First-principles data

Q: What does DFT (r2SCAN) give for rhombohedral ordered PtGa₀.₂₅Al₀.₇₅ (space group R3)?
A: The absorption of a small sphere in water (400 to 700 nm) is 13 μm²/μm³ and the absorption of a small sphere in water (700 to 1350 nm) is 3.1 μm²/μm³.

Q: What does DFT (r2SCAN) give for orthorhombic FeCoAlB₂ (space group Amm2)?
A: The absorption of a small sphere in water (400 to 700 nm) is 13 μm²/μm³ and the absorption of a small sphere in water (700 to 1350 nm) is 6.6 μm²/μm³.

Task: estimate the DFT (r2SCAN) result for orthorhombic ScSn (space group Pnma).
Answer: absorption of a small sphere in water (400 to 700 nm) 13 μm²/μm³ and absorption of a small sphere in water (700 to 1350 nm) 6.9 μm²/μm³

Q: What does DFT (r2SCAN) give for monoclinic Sr₂Pd₆GeBi (space group C2/m)?
A: The absorption of a small sphere in water (400 to 700 nm) is 19 μm²/μm³ and the absorption of a small sphere in water (700 to 1350 nm) is 7.4 μm²/μm³.

Task: estimate the DFT (r2SCAN) result for La3CoC4 (space group C2/m).
Answer: absorption of a small sphere in water (400 to 700 nm) 22 μm²/μm³ and absorption of a small sphere in water (700 to 1350 nm) 6.4 μm²/μm³

Task: estimate the DFT (r2SCAN) result for Mg6Sb2N (space group Fm-3m).
Answer: absorption of a small sphere in water (400 to 700 nm) 10 μm²/μm³ and absorption of a small sphere in water (700 to 1350 nm) 6.8 μm²/μm³

Task: estimate the DFT (r2SCAN) result for monoclinic Cu₂InGe (space group P2₁/m).
Answer: absorption of a small sphere in water (400 to 700 nm) 11 μm²/μm³ and absorption of a small sphere in water (700 to 1350 nm) 3.0 μm²/μm³

Task: estimate the DFT (r2SCAN) result for orthorhombic Ca₃Pd₃Tl₂Pb (space group Amm2).
Answer: absorption of a small sphere in water (400 to 700 nm) 25 μm²/μm³ and absorption of a small sphere in water (700 to 1350 nm) 5.0 μm²/μm³

Q: What does DFT (r2SCAN) give for La3IrIn (space group P21/m)?
A: The absorption of a small sphere in water (400 to 700 nm) is 18 μm²/μm³ and the absorption of a small sphere in water (700 to 1350 nm) is 5.2 μm²/μm³.

Q: What does DFT (r2SCAN) give for tetragonal LaIrCN (space group P4/nmm)?
A: The absorption of a small sphere in water (400 to 700 nm) is 7.5 μm²/μm³ and the absorption of a small sphere in water (700 to 1350 nm) is 12 μm²/μm³.

Q: What does DFT (r2SCAN) give for cubic PtGaSi (space group F4̄3m)?
A: The absorption of a small sphere in water (400 to 700 nm) is 25 μm²/μm³ and the absorption of a small sphere in water (700 to 1350 nm) is 4.8 μm²/μm³.

Task: estimate the DFT (r2SCAN) result for monoclinic Sr₂AuZn (space group P2₁/m).
Answer: absorption of a small sphere in water (400 to 700 nm) 43 μm²/μm³ and absorption of a small sphere in water (700 to 1350 nm) 5.5 μm²/μm³

Q: What does DFT (r2SCAN) give for rhombohedral Hf₈C₄ON₃ (space group R3̄m)?
A: The absorption of a small sphere in water (400 to 700 nm) is 37 μm²/μm³ and the absorption of a small sphere in water (700 to 1350 nm) is 4.7 μm²/μm³.

Q: What does DFT (r2SCAN) give for monoclinic BaNiIn (space group C2/m)?
A: The absorption of a small sphere in water (400 to 700 nm) is 25 μm²/μm³ and the absorption of a small sphere in water (700 to 1350 nm) is 6.6 μm²/μm³.

Task: estimate the DFT (r2SCAN) result for tetragonal BaAuAl₆ (space group P4/mmm).
Answer: absorption of a small sphere in water (400 to 700 nm) 10 μm²/μm³ and absorption of a small sphere in water (700 to 1350 nm) 5.8 μm²/μm³

Task: estimate the DFT (r2SCAN) result for hexagonal CaYPd₄Sn₂ (space group P6̄m2).
Answer: absorption of a small sphere in water (400 to 700 nm) 29 μm²/μm³ and absorption of a small sphere in water (700 to 1350 nm) 6.9 μm²/μm³

Q: What does r2SCAN+rVV10 give for tetragonal BaAu₂SiTe₄ (space group I4̄2m)?
A: The absorption of a small sphere in water (400 to 700 nm) is 11 μm²/μm³ and the absorption of a small sphere in water (700 to 1350 nm) is 2.3 μm²/μm³.

Task: estimate the DFT (r2SCAN) result for orthorhombic PrRu₂B₂ (space group Fddd).
Answer: absorption of a small sphere in water (400 to 700 nm) 13 μm²/μm³ and absorption of a small sphere in water (700 to 1350 nm) 4.8 μm²/μm³

Task: estimate the DFT (r2SCAN) result for orthorhombic Sc₆RuGa₅ (space group Cmmm).
Answer: absorption of a small sphere in water (400 to 700 nm) 12 μm²/μm³ and absorption of a small sphere in water (700 to 1350 nm) 3.3 μm²/μm³

Task: estimate the DFT (r2SCAN) result for monoclinic Ca₈Cu₂Al (space group C2/m).
Answer: absorption of a small sphere in water (400 to 700 nm) 48 μm²/μm³ and absorption of a small sphere in water (700 to 1350 nm) 5.5 μm²/μm³

Task: estimate the DFT (r2SCAN) result for Ca3Rh4Sn2 (space group C2/m).
Answer: absorption of a small sphere in water (400 to 700 nm) 19 μm²/μm³ and absorption of a small sphere in water (700 to 1350 nm) 5.7 μm²/μm³

Q: What does DFT (r2SCAN) give for tetragonal Ca₅PdPt₂ (space group I4/mcm)?
A: The absorption of a small sphere in water (400 to 700 nm) is 29 μm²/μm³ and the absorption of a small sphere in water (700 to 1350 nm) is 7.9 μm²/μm³.

Q: What does DFT (r2SCAN) give for τ-Zr₂Ni₂₁B₆?
A: The absorption of a small sphere in water (400 to 700 nm) is 15 μm²/μm³ and the absorption of a small sphere in water (700 to 1350 nm) is 5.2 μm²/μm³.

Task: estimate the DFT (r2SCAN) result for tetragonal Ni₂FeAl (space group I4/mmm).
Answer: absorption of a small sphere in water (400 to 700 nm) 14 μm²/μm³ and absorption of a small sphere in water (700 to 1350 nm) 9.2 μm²/μm³